First-principles data

With HSE06 ΔSCF on r2SCAN geometries, we obtain for a Ga atom (neighbours O at 1.91, 1.91, 1.95, 1.96, 1.98 and 2.29 Å; nearest metal Ga at 2.88 Å; 2.48 Å from the defect) at interstitial H (charge +1; as a hydroxyl; nearest metals Ga at 2.4 Å, Ga at 2.5 Å, Ga at 2.5 Å, Ga at 2.6 Å and Ga at 3.0 Å) in Ga2O3 in the amorphous state (remark: not checked against measurements; a learned potential made the glass; without the cell's charged background, about 0.2 eV higher per unit of positive charge) a ΔBE(Ga 2p) relative to the Ga mean in the defect-free film of -0.22 eV.

Calculations on a single Si adatom on Rh(110) with transition-state theory on RPBE with PBEsol's prefactor (remark: the same calculation in r2SCAN+rVV10 missed its lab check on barriers) yield a per-path rate constant for hopping in the lowest-barrier direction at 25 °C of 7.7e+08 s⁻¹, a per-path rate constant for hopping in the lowest-barrier direction at 100 °C of 4.1e+09 s⁻¹, a per-path rate constant for hopping in the lowest-barrier direction at 250 °C of 2.7e+10 s⁻¹ and a per-path rate constant for hopping in the lowest-barrier direction at 400 °C of 7.8e+10 s⁻¹.

Calculations on a surface O atom (bonded to H and Ta, and to Hf of the adsorbate; 1.9 Å below the adsorbate-free surface's top heavy atom) beside intact adsorbed HfCl4 on amorphous Ta2O5 with a surface OH density of 4.7 nm⁻² (θ = 0.79 nm⁻²) with HSE06 ΔSCF on r2SCAN+rVV10 geometries (remark: its lab check passed, but had no case like this; one small patch, and a learned potential made the glass; the surface is metastable, as it has a lower form) yield an O 1s core ionization energy (relative to the vacuum level of the surface with no adsorbate, calibrated using one experimental peak) of 536.66 eV and an oxygen 1s core-electron binding energy shift (ΔCEBE) from the same level in the substrate of 1.35 eV.

Calculations on the fcc Ir(111) / one sheet of h-BN / fcc Ir(111) junction (listed from the bottom up, matched at 13:16:13 surface cells, strained by up to 1.2%, each crystal's close-packed rows turned from the last one's by 14° then 14°, the two leads twinned, taking the sheet's zigzag rows) with rev-vdW-DF2 (remark: the same calculation in r2SCAN missed its lab check; an idealized interface) yield a work of adhesion (between the lower Ir and the h-BN) of 0.47 J/m².

Calculations on an oxygen interstitial in ordered Hf0.5Zr0.5O2 (No. 7) (μ_tot(q = +1) = 1 μB, μ_tot(q = 0) = 0 μB) with HISS (remark: one charge is never the lowest (negative U); the host also self-traps holes; such barriers missed their lab check, and real ones can be far lower) yield a classical barrier for hole capture at charge state 0 (configuration-coordinate diagram) of 0.00 eV and a Marcus barrier height for hole trapping at the defect with charge 0 of 0.00 eV.

With PBE0-D3(BJ)/SMD//B3LYP-D4, we obtain for the aqueous cleavage of the Si-Si bond of SiH(OH)-Si on an edge of a ten-atom silicon cage capped with H, as on a (100) face (a cluster model of silicon), by water (helped by H3PO4) (with 3 extra explicit water molecules and 1 M etchant, via an associative route) (remark: this method missed its lab check; the change with temperature is unreliable) a lg(k/s⁻¹) per bond from Eyring theory at 80 °C and c(etchant) = 1 mol/L of -2.9 and a lg(k/s⁻¹) per bond from Eyring theory at 160 °C and c(etchant) = 1 mol/L of -2.1.

Calculations on a sulfur–oxygen defect pair (S(C)–O(C)) in 4H-SiC (4H polytype, charge +1, spin 1/2, on the hexagonal site of C and the hexagonal site of C, about C1 symmetry, nucleus: Si with 3 C at 1.83 to 1.85 Å and 1 S at 2.18 Å, 3.05 Å from the atom with the most spin) with HSE06 hybrid DFT (remark: probably depends on the cell's size; sensitive to the k-mesh) yield a net unpaired spin inside the atomic Voronoi polyhedron of 0.062 electrons, an integrated s spin density inside the atomic PAW sphere of 0.001 electrons, a p-orbital spin population in the atom's PAW sphere of 0.015 electrons and a d-orbital spin population in the atom's PAW sphere of 0.007 electrons.

With ωB97X-D3(BJ), we obtain for the ligand-exchange channel of the gas-phase Ga(C2H5)3 + SiH3N(CH3)2 reaction leading to Ga(N(CH3)2)(C2H5)2 + SiH3CH2CH3 a r(Ga–N) for the bond formed in the first product of 1.83 angstrom, a MBO(Ga–N) for the new bond in the first product of 1.13, a Ga Hirshfeld charge (first product) of 0.49 e, a length of the newly formed Si–C bond in the second product of 1.87 angstrom, a MBO(Si–C) for the new bond in the second product of 1.06 and a Hirshfeld partial charge q(Si) in the second product of 0.30 e.

With DD-r2SCAN, we obtain for bismuth at the lanthanum position in A-La2O3 (μ_tot(q = +1) = 1 μB, μ_tot(q = 0) = 0 μB) (remark: one charge is never the lowest (negative U); the host also self-traps holes; such barriers missed their lab check, and real ones can be far lower) a Marcus barrier height for hole trapping at the defect with charge 0 of 0.04 eV.

With GGA-PBEsol, we obtain for a zinc-vacancy complex (Va(Ta)–Zn(Ta)) in bcc Ta (most stable configuration on the diffusion path) (remark: a rival form or path lies close; this method missed its lab check) a relaxation volume of -11.7 Å³.

Calculations on amorphous Ga-Zn-O (Ga:Zn = 2:1) containing one interstitial N2 molecule with HSE06 hybrid DFT (remark: a learned potential made the glass; not checked against measurements; a lower hop is often missed; one hop doesn't show how mobile it is) yield a standard deviation across sites adjoining voids of the lowest barrier height ΔE‡ for one-step relocation of N2 (net charge 0) of 0.52 eV.

With r2SCAN+rVV10, we obtain for an F atom (bonded to Si of the surface; one of 3 alike) of reacted NF3 (split into N (on Si) and 3 × F (on Si)) on F-terminated Si(100)-(2×1) (one F per dimer atom) (θ = 0.85 nm⁻²) (remark: other products may be lower) a r(F_ads–Si_surf) of 1.56 angstrom and a height above the topmost non-hydrogen atom of the adsorbate-free surface of 0.8 angstrom.